Q: What does PET-OMat-S+D3(BJ) (machine-learned potential) give for gallium(II) sulfide (R-3m, no. 166) (sheared by +1.5% between the [11-20] and [0001] axes)?
A: The lowest optical phonon at the zone centre (negative if imaginary) is 64.96 cm⁻¹.

Task: estimate the SevenNet-0 (machine-learned potential) result for Pb3MgSe2Te2 (R3m) (+2% biaxial strain in the (10-10) plane).
Answer: energy relative to the unstrained cell 4.745 meV/atom and mean in-plane stress, positive in tension 1.245 GPa

In experiments on GeSe2 (P21/c), the band gap is 2.5 eV (crystalline).
Q: What does HSE06 give for germanium diselenide (P3_121, no. 152)?
A: The computed smallest direct gap is 2.147 eV.

Q: What does PBEsol+D3 give for Rb2AuH5 (I4mm, no. 107)?
A: The formation energy is -0.3 eV/atom.

Task: estimate the r2SCAN+D3(BJ) result for CsRbHOCl (P1, no. 1) (remark: doubtful).
Answer: hole mass (harmonic mean over directions) 2.114 m_e

Task: estimate the r²SCAN result for molybdenum triselenide (P2_1/c, no. 14).
Answer: density of states within about 0.4 eV of the Fermi level 0.414 states/eV per atom

Q: What does PBEsol give for Pb2Zn3CdO6 (C2, no. 5)?
A: The formation energy is -1.1 eV/atom.

Experimentally, unstrained SiC (6H, P63mc) has a band gap of 3.02 eV (298 K).
Q: What does GW (G0W0 from HSE06) give for 6H-silicon carbide ((0001) biaxial strain, ε = +1.6%)?
A: The computed band gap is 3.1 eV.

Task: estimate the LDA result for Mg6CuAl (Amm2) (remark: doubtful).
Answer: density of states within about 0.2 eV of the Fermi level 0.303 states/eV per atom

Q: What does PET-OMat-S (machine-learned potential) give for SiGe (Amm2) (on the lattice of SiSn)?
A: The lowest optical phonon at the zone centre (negative if imaginary) is 77.09 cm⁻¹.

Task: estimate the r2SCAN+rVV10 result for InAl3PSb3 (R3m, no. 160).
Answer: formation energy -0.3 eV/atom

Task: estimate the optB88-vdW result for Sc4Ag4AlIn3 (Imm2, no. 44).
Answer: density of states within about 0.4 eV of the Fermi level 0.721 states/eV per atom